DFT results

PBE gives neutral interstitial O in Zn₃SeTe₂ in P3m1 (cell size N_atoms = 36) a calculated largest energy gap near the Fermi level of 0.734 eV and a calculated electronic gap between occupied and empty levels of 0.734 eV.

HSEsol predicts that a neutral Y vacancy in YSc2InN4 in P2/m (32-atom cell) (remark: doubtful: the moment doesn't fit the electron count, so bands are partly filled on this k-mesh) has a calculated largest energy gap near the Fermi level of 1.662 eV, a calculated electronic gap between occupied and empty levels of 0.000 eV, a M_tot per cell of 1.999 Bohr magnetons and a max. atomic spin moment ms of 0.323 Bohr magnetons.

LDA gives a Si-for-Al substitution in LaYAl₂O₆ in Imm2 (site fraction 1/8) a calculated largest energy gap near the Fermi level of 3.992 eV and a calculated electronic gap between occupied and empty levels of 0.000 eV.

PBEsol predicts that a Sn-for-Sb substitution in a sheet of GeBiSbTe₄ (site fraction 1/4) has a calculated largest energy gap near the Fermi level of 0.519 eV and a calculated electronic gap between occupied and empty levels of 0.000 eV.

HSE06 predicts that a neutral P-on-Al antisite (3-fold site) in Ga2AlN2P in Cm (24-atom cell) has a calculated largest energy gap near the Fermi level of 0.417 eV and a calculated electronic gap between occupied and empty levels of 0.417 eV.

HSE03 gives a Sb-for-Ti substitution in RbKTiCl₆ in F4̄3m (site fraction 1/4) a calculated largest energy gap near the Fermi level of 1.679 eV, a calculated electronic gap between occupied and empty levels of 0.732 eV, a M_tot per cell of 1 Bohr magnetons and a max. atomic spin moment ms of 0.223 Bohr magnetons.

r²SCAN predicts that neutral W on the Mo site (site 1 of 2) in Mo₃WS₈ in Imm2 (cell size N_atoms = 24) has a calculated largest energy gap near the Fermi level of 0.994 eV and a calculated electronic gap between occupied and empty levels of 0.994 eV.

HSE06 gives a Ga-for-Al substitution in PbAl₂S₄ in Cccm (site fraction 1/8) a calculated largest energy gap near the Fermi level of 3.496 eV and a calculated electronic gap between occupied and empty levels of 3.496 eV.